DFT results

BaSr2Zr2PbO9 (space group P3m1) | r2SCAN (remark: doubtful: the cell and its end members may not have kept one structure) | E_mix (ref. Ba3Zr2PbO9 and Sr3Zr2PbO9, both P-3m1): 0.459 meV/atom